gas-phase reaction Ga(C2H5)3 + HI → Ga(C2H5)2I + C2H6 / PBE0-D3(BJ)//ωB97X-D3(BJ) (remark: the same calculation in ωB97M-V missed its lab check on activation energies) / enthalpy of the singlet transition state relative to the separated reactants at 298 K -9.8 kJ mol⁻¹
Co(NO) adsorbed on Co/Si-terminated CoSi(100) precovered with 15.4 Si per nm², 1.17 nm² cell / rev-vdW-DF2 (remark: this method missed its lab check on clean surfaces; the surface itself rearranges) / formation energy referenced to solid Co and gas-phase NH3, H2O and H2 1.14 eV / ΔΔE_ads vs. clean surface (positive = weaker binding) -1.09 eV
rhombohedral Al2O3 (aluminum(III) oxide) in R-3c, corundum phase, (10-10) biaxial tension, equal in-plane strains, relaxed along the plane normal / r2SCAN (remark: past the first instability in r2SCAN) / in-plane normal stress along [-12-10] at maximum stress (tension positive) 32.1 GPa / in-plane normal stress perpendicular to [-12-10] at maximum stress (tension positive) 37.0 GPa / smallest aluminum–oxygen separation at maximum stress between atoms that were neighbours at zero strain 1.86 angstrom / maximum Al–O bond length at peak stress (bonds as defined in the unstrained crystal) 2.25 angstrom
H-precovered GaN(000-1), reaction In(CH3)3(g) + H* → In(CH3)2* + CH4(g) (exchange with a surface group; the molecule's C atom bonds to the surface group's H atom, and the rest of the molecule stays on the surface) at a surface N atom, H coverage of 3/4 monolayer, surface supercell of 1.05 nm² / RPBE//r²SCAN+rVV10 (remark: not checked against measurements) / adsorption energy of the reactant before it reacts (negative values mean binding) -0.46 eV / overall reaction energy, from separated reactants to separated products -0.49 eV / ΔE_rxn from the separated reactants to the adsorbed products, prior to desorption -0.40 eV / desorption energy of the gas-phase product -0.09 eV
interface model 2 of SiO2 on Si(001), Si dangling bond (backed by three Si, a centre of the Pb family) near the interface, 1.2 Å into the Si from interface 2, total charge 0, reaction: Si-H + H2O → Si-OH + H2 / HSE06 (remark: one path at one site in one model; not checked against measurements) / ΔE_rxn -0.22 eV
RuO4(g) + 8 N2H4(g) → Ru(s) + 8 NHNH(g) + 4 H2(g) + 4 H2O(g) / r²SCAN+rVV10//rev-vdW-DF2 (remark: this method missed its lab check, putting depositions too far uphill) / reaction energy (electronic) 5.05 eV / Gibbs free energy change at 200 °C for gaseous reactants and products each at 1 bar -1.17 eV / Gibbs free energy change at 300 °C for gaseous reactants and products each at 1 bar -2.15 eV / Gibbs free energy change at 400 °C for gaseous reactants and products each at 1 bar -3.14 eV
gas-phase dissociative electron attachment e⁻ + InMe(nPr) → InMe⁻ + nPr / r²SCAN-D4//ωB97X-D3(BJ) (remark: not checked against measurements) / thermochemical threshold at 0 K 0.59 eV
a-InGaZnO (In:Ga:Zn = 2:2:1) with one O atom replaced by F, O site originally coordinated by two Zn at 1.98 and 1.99 Å and two In at 2.13 and 2.33 Å / HISS (remark: a learned potential made the glass; not checked against measurements; one site in one model) / (+1/−1) defect level below the bottom of the conduction band -0.10 eV
tetragonal WSi2 (tungsten silicide) in I4/mmm, unsupported (110) film with a thickness of 0.68 nm, made, 3 atomic planes, ordered array of 5.6 F adatoms per nm² on the upper surface / r2SCAN (remark: not checked against measurements; magnetic here, unlike the bulk, perhaps spuriously) / fluorine adsorption energy ΔE_ads per adatom (referenced to ½ F2, negative if favorable, without zero-point correction) -3.77 eV
V_O in amorphous In-Ga-Zn-O (In:Ga:Zn = 1:3:2 at. ratio), Δμ = 0 relative to ½O2, EF = CBM, sample 3 with 168 atoms / HISS (remark: a learned potential made the glass; not checked against measurements) / formation energy E^f[X^q] of the lowest-energy site, q = +2 4.11 eV / formation energy E^f[X^q] of the lowest-energy site, q = 0 2.93 eV
hexagonal titanium diboride / r2SCAN / a 3.025 angstrom / c 3.222 angstrom [measured: a = 3.03 Å]
cubic Nb (columbium) in Im-3m, Os_Nb defect / PBEsol + defect scattering theory / specific residual resistivity (dilute limit) 1.43 μΩ cm per at.%
monoclinic WO3 (tungstia) in P2_1/c, In_W defect / r2SCAN (remark: this charge state isn't settled) / minimum In–O interatomic distance in charge state +1 2.03 angstrom / off-center displacement of In (charge state +1) 0.40 angstrom / minimum In–O interatomic distance in charge state 0 2.03 angstrom / off-center displacement of In (charge state 0) 0.48 angstrom / minimum In–O interatomic distance in charge state -3 2.07 angstrom / off-center displacement of In (charge state -3) 0.09 angstrom
hexagonal SiC (4H, P6₃mc) with 3.0×10²¹ B atoms/cm³ occupying 6.25% of the C positions, neutral dopant in a periodic supercell, quasi-cubic site with 4 Si neighbors, undoped r2SCAN lattice parameters, 3m site symmetry, without SOC / LAK on r²SCAN geometries (remark: not checked against measurements; another form is close in energy, and other methods may prefer it; its carriers are neither clearly free nor bound) / CBM energy of the doped crystal relative to the pristine CBM, after alignment at the host cores 0.146 eV / Bloch spectral weight of the CB edge 98 % / boron character of the conduction band edge 2.1 % / conduction band edge spin splitting (minority minus majority) 0.010 eV
ZrSiO4 in I41/amd, La on Si's site / DD-RSH-CAM (remark: a charge may not be stable; this method missed its lab check on levels) / ZPL of the conduction-band-to-defect transition (initial charge state 0) 4.83 eV / Franck-Condon shift dFC for capture of an electron by a center of charge 0 1.70 eV / avg. phonon energy (e⁻ capture at q = 0) 92 meV / classical CC-diagram barrier to nonradiative electron trapping by a defect of charge 0 1.44 eV / emission peak energy for radiative electron capture in charge state 0 3.13 eV / full width at half maximum of the emission band at 300 K for electron capture at charge 0 0.96 eV
amorphous ternary oxide containing indium and gallium in a mole ratio of 3 to 1, O atom (bonded to 2 In and 1 Ga; 3.78 Å from the defect) at an O vacancy holding two H (charge 0; as two H on metals; the missing O was bonded to 2 In and 2 Ga; nearest metals Ga at 2.1 Å, In at 2.1 Å, Ga at 2.2 Å, In at 2.5 Å and Ga at 3.3 Å) / r2SCAN (remark: such values missed their lab check; a learned potential made the glass) / ¹⁷O quadrupolar coupling constant C_Q 5.21 MHz / asymmetry ηQ of the quadrupole coupling tensor 0.41
one Rh atom on free-standing monolayer 1T-HfSe2 with one Se vacancy in the upper face / rev-vdW-DF2 on r²SCAN+rVV10 geometries (remark: the same calculation in r2SCAN+rVV10 missed its lab check; may not be converged) / saddle-point energy for passing through, measured from the free-atom limit -4.93 eV / transition-state energy for passing through the sheet, relative to an adatom on the pristine sheet -0.25 eV
β-Si3N4(10-10) with 4.5 × 10¹⁴ NH2/cm² and 4.5 × 10¹⁴ NH/cm², etch step (*N)3Si(NH2) + HF(g) + NH3(g) → (*N)3SiF + NH3(g) + NH3(g) (HF replacing NH2, with NH3 as the proton's relay), in-plane cell area of 1.32 nm² / r²SCAN+rVV10 / r(Si–F) (newly formed bond, product) 1.62 angstrom
gas-phase oxidative addition Rh(EtCp) + SiH4 → RhH(EtCp)(SiH3) / r²SCAN-D4//ωB97X-D3(BJ) (remark: the same calculation in ωB97M-V missed its lab check on transition metals' reaction enthalpies) / enthalpy change of the reaction at 298 K -244.5 kJ mol⁻¹
surface reaction SiH4(a) → SiH3(a) + H(a) on the Si termination of CoSi2(111) in the presence of 16.1 preadsorbed Si atoms per nm², A = 1.12 nm² / rev-vdW-DF2 / Si-H bond length in the transition state (breaking bond) 1.76 angstrom / imaginary frequency of the transition state (magnitude, rigid slab) 605 1/cm / net QTAIM charge on the adsorbate in the transition state -0.18 e / ZPE correction to the forward barrier -0.09 eV
the reaction SiHOH* → OH* + SiH* on W(110) / harmonic transition-state theory on RPBE//rev-vdW-DF2 / log10(k1/s⁻¹), forward step, T = 200 °C 3.4 / log10(k1/s⁻¹), forward step, T = 300 °C 5.0 / log10(k1/s⁻¹), forward step, T = 400 °C 6.0 / 300 °C reverse rate constant per site at unit coverages, log10(k/s⁻¹) 6.1
perovskite PbHfO3, stress-free, space group R3c, pseudocubic axes a ≤ b ≤ c / r²SCAN+rVV10 (remark: this method missed its lab check; the cell is polar, so this may be a frozen ferroelectric's response) / soft TO mode frequency for E ∥ a 51 1/cm / soft phonon frequency for polarization along b 51 1/cm / ω_soft (E ∥ c) 51 1/cm / fraction of the a-axis ionic permittivity due to the soft mode 0.11 / Δε_soft/ε_ion along b 0.11 / c-axis soft-mode contribution normalized to the c-axis ionic dielectric constant 0.43
dissociative electron capture by gaseous CF3CH2OH to give OCH2CF3 + H⁻, parent molecule: 2,2,2-trifluoroethanol / PBE0-D3(BJ)//ωB97X-D3(BJ) (remark: not checked against measurements) / thermochemical threshold at 0 K 3.73 eV
H interstitial in amorphous In-Zn-O (In:Zn = 1:1), mean of the samples / DD-PBE0 (remark: a learned potential made the glass; the activation energy is too high, to judge by measurements) / long-range migration barrier from the lowest-energy site, charge state +1 1.26 eV
β-ZrF4(-111) surface, reaction Zr(CH3)4* → Zr vacancy + Zr(CH3)4(g) at a top Zr atom (originally bonded to 6 F), cell area 1.80 nm² / HSE06-D3(BJ)//r²SCAN+rVV10 (remark: not checked against measurements) / E_des of the etch product 0.71 eV
CuAu-I GaAlAs2, Cr_Al defect, alloy with an ordered atomic arrangement / HSE06 (remark: less sure for a partly filled d or f shell; a charge may not be stable; this method missed its lab check) / (−1/−2) defect level above the top of the valence band 1.81 eV / (−1/−2) defect level below the bottom of the conduction band 0.03 eV
Sm-doped polar orthorhombic ZrO2 (Pca2₁) with Sm on 12.5% of cation sites and charge-compensating vacancies on 3.12% of O sites, cell and ions relaxed to zero stress, single Zr28Sm4O62 SQS cell, single-domain state, 1 along the long axis, 3 along P measured from the fluorite phase / r2SCAN (remark: not checked against measurements; a more distorted form of the stress-free polar phase is lower) / piezoelectric charge constant d33 -1.4 pm/V / piezoelectric charge constant d31 0.0 pm/V / piezoelectric charge constant d32 -2.4 pm/V / piezoelectric charge constant d15 -0.4 pm/V / piezoelectric charge constant d24 12.4 pm/V / d33,f with in-plane substrate clamping, along c -2.29 pm/V
CH3CO* → CH3* + CO* on Mo(111) / optB88-vdW//rev-vdW-DF2 (remark: the same calculation in rev-vdW-DF2 missed its lab check) / activation barrier relative to the adsorbed reactant 0.71 eV
hexagonal MoP (molybdenum monophosphide) in P-6m2, unsupported (0001) film with a thickness of 0.48 nm, made, thickness 3 atomic layers, two Mo-terminated surfaces, T = 300 K, I ∥ [1-100] / PBEsol + non-self-consistent spin-orbit coupling on rescaled r²SCAN geometries (remark: not checked against measurements) / width-normalized ballistic conductance 7.53 G₀/nm / area-specific ballistic conductance G_bal/A 1.23 ×10¹⁵ S/m² / bulk-normalized ballistic conductance per area 1.99 / conductivity ratio σ/σ_bulk assuming equal, constant relaxation times 1.58
interstitial oxygen at the commensurate interface between Ti(0001) and silicon-terminated CoSi2(111), 0.86 nm² of interface per solute atom, supercell with 7:12 surface cells, rotation angle 10.9°, in-plane strains in Ti of -2.2% and -2.2% / RPBE (remark: the same calculation in r2SCAN missed its lab check; an idealized interface, with no sites tried inside the Ti; the partner has distorted; the fracture surfaces are metastable; the interface was relaxed in a higher electronic state; the conductor would break within itself first) / Rice-Wang change in work of separation per solute atom, solute on the CoSi2 fracture surface (negative if embrittling) 2.76 eV
rhombohedral moly disulfide, O_i defect / HSE06 / minimum O–S interatomic distance in charge state 0 1.45 angstrom
gaseous SbBr2⁻, triplet, anion of: antimony dibromide / ωB97X-D3(BJ) (remark: a ground state's spin is unsure) / zero-point energy 0.023 eV